Computed values

Within HSE06, Ca4La2As3O2 (space group I4/mmm) (remark: doubtful: it includes the strain energy of another functional's geometry) is found to have an E_form of -2.0 eV/atom.

Within TM, Hf2Si (space group P-62m) is found to have an E_form of -0.8 eV/atom. When Hf2Si (I4/mcm) is measured, the formation enthalpy is -190 kJ/mol (298 K).